DFT results

| formula | case | theory | remark | closest B(ads)–Ir(surf) contact [Å] | closest H(ads)–Ir(surf) contact [Å] | max. B-H bond length (adsorbate) [Å] |
|---|---|---|---|---|---|---|
| BH2 adsorbate on Ir(211) predosed with 1.6 hfac per square nanometre | 1.82 nm² cell, hfac: hexafluoroacetylacetonate | rev-vdW-DF2 | an adsorbed state may be short-lived | 2.04 | 1.80 | 1.36 |